{"compound": "Zr2Nb2Fe4As3P", "space_group": "Pm, monoclinic", "method": "HSE03", "remark": "doubtful: it includes the strain energy of another functional's geometry", "mixing enthalpy with respect to Pmn21 ZrNbFe2P2 and Pmn21 ZrNbFe2As2 [meV per atom]": 6.056}
{"compound": "Zr2Nb2Fe4AsP3", "space_group": "Pm", "method": "DFT-HSE06", "remark": "doubtful: it includes the strain energy of another functional's geometry", "mixing enthalpy with respect to Pmn21 ZrNbFe2P2 and Pmn21 ZrNbFe2As2 [meV per atom]": 7.574}
{"compound": "ZrNbFe2AsP", "space_group": "Pmn21", "method": "HSE03", "remark": "doubtful: it includes the strain energy of another functional's geometry", "mixing enthalpy with respect to Pmn21 ZrNbFe2P2 and Pmn21 ZrNbFe2As2 [meV per atom]": 10.78}